Simulation summary

Ta<sub>4</sub>InGa [C2/m, No. 12], (001) biaxial strain, ε<sub>∥</sub> = +2%, ε<sub>⊥</sub> = 0 by r²SCAN -> density of electronic states g(E) within roughly 0.2 eV on either side of the Fermi level 0.831 states/eV per atom, strain energy E<sub>s</sub> 15.58 meV/atom, mean in-plane stress σ<sub>∥</sub> (positive = tensile) 6.546 GPa
hexagonal CdTe, [11-20], [1-100] shear strain component = +3.6% by HSE -> CBM effective mass 0.10 m0 [experiment: unstrained CdTe (F-43m): electron mass 0.095 m_e]
Pd<sub>6</sub>NiAg [P4/mmm, No. 123], uniaxial [001] strain of -0.5% by MACE-MPA-0 (machine-learned potential) -> cell volume per atom 15.2 Å³/atom
InYAl<sub>2</sub>N<sub>4</sub> [P3m1, No. 156] by GGA-PBEsol -> CBM effective mass 0.21 m0
Mg<sub>2</sub>GeS<sub>4</sub> [Fd-3m, No. 227] by DFT-LDA (remark: doubtful: it includes the strain energy of another functional's geometry) -> formation energy per atom -1.02 eV atom⁻¹
triclinic Rb2TeSeS4 [P1], +2.4% [001] uniaxial strain, lateral dimensions fixed by r²SCAN -> calculated bandgap 1.34 eV
Cs<sub>2</sub>Li<sub>2</sub>HfS<sub>4</sub> [C222, No. 21] by HSE -> cell volume per atom 29.2 Å³/atom
AsCl<sub>5</sub> [P6<sub>3</sub>/mmc, No. 194] by MS0 (remark: doubtful: it includes the strain energy of another functional's geometry) -> formation energy per atom -0.49 eV atom⁻¹